| Formula | Case | Theory | Remark | Nearest-neighbor distance from the molecule's Ru to surface W [Å] | Nearest-neighbor distance from the molecule's C to surface W [Å] | Nearest-neighbor distance from the molecule's Ru to surface N [Å] | Maximum Ru-C bond strain in the molecule on adsorption [%] | Total Bader charge of the adsorbed molecule [e] |
|---|---|---|---|---|---|---|---|---|
| bare tetragonal W2N(001) in the β-Mo2N structure | bis(ethylcyclopentadienyl)ruthenium adsorbed, lateral cell area: 1.46 nm² | r²SCAN+rVV10 | crowded by its periodic images; the adsorbed molecule has a nearly broken bond; the slab has a lower form | 2.40 | 2.23 | 2.14 | 90 | -1.88 |